Computed values

Calculations on intact adsorbed CH3F on hydroxylated (-111) face of monoclinic-phase HfO2 bearing 2.3 terminal and 2.3 bridging OH groups per square nanometer (coverage = 0.76/nm2) with r2SCAN on r2SCAN+rVV10 geometries yield an E_vac(with adsorbate) − E_vac(without adsorbate) of -0.37 eV.
Calculations on intact adsorbed AlMe2Cl on hydroxylated anatase TiO2(001), with 4.7 terminal OH per nm² (coverage 0.78 per nm²) with r2SCAN on r2SCAN+rVV10 geometries (remark: the real surface's full reconstruction is left out; at best metastable, as a reacted form is lower) yield an E_vac(with adsorbate) − E_vac(without adsorbate) of 0.36 eV.
Calculations on intact adsorbed aniline on bare Si(111), with adatoms and rest atoms (2×2) (coverage 0.65 per nm²) with r2SCAN on r2SCAN+rVV10 geometries (remark: the real surface's full reconstruction is left out) yield an E_vac(with adsorbate) − E_vac(without adsorbate) of -0.34 eV.
With r2SCAN on r2SCAN+rVV10 geometries, we obtain for intact adsorbed Zr(NEtMe)4 on bare β-Si3N4(0001) (coverage 0.67 per nm²) (remark: the surface is metastable, as it has a lower form; partly dissociated, with a bond stretched by over 18%) an E_vac(with adsorbate) − E_vac(without adsorbate) of -1.47 eV.
With r2SCAN on r2SCAN+rVV10 geometries, we obtain for intact adsorbed SiMe3(NMe2) on clean In0.5Ga0.5As(110) surface (coverage = 0.69/nm2) (remark: the alloy is an ordered stand-in) an E_vac(with adsorbate) − E_vac(without adsorbate) of -0.84 eV.
With r2SCAN on r2SCAN+rVV10 geometries, we obtain for reacted C2H4 (inserted into a surface Ge-Si bond) on Cl-terminated Si0.5Ge0.5(100)-(2×1) (one Cl per dimer atom) (coverage = 0.82/nm2) (remark: one random arrangement of the alloy; other products may be lower) an E_vac(with adsorbate) − E_vac(without adsorbate) of -0.35 eV.
Calculations on intact adsorbed ZrCl4 on bare non-crystalline Al2O3 (coverage = 0.90/nm2) with r2SCAN on r2SCAN+rVV10 geometries (remark: one small patch, and a learned potential made the glass; at best metastable, as a reacted form is lower) yield an E_vac(with adsorbate) − E_vac(without adsorbate) of 0.52 eV.
With r2SCAN on r2SCAN+rVV10 geometries, we obtain for reacted SiMe3Cl (split into C3H9Si (on F) and Cl (on Ga)) on fluorinated β-Ga2O3(010) with 2.9 terminal and 8.7 bridging F per nm² (coverage = 0.73/nm2) (remark: the surface is metastable, as it has a lower form; other products may be lower) an E_vac(with adsorbate) − E_vac(without adsorbate) of -0.86 eV.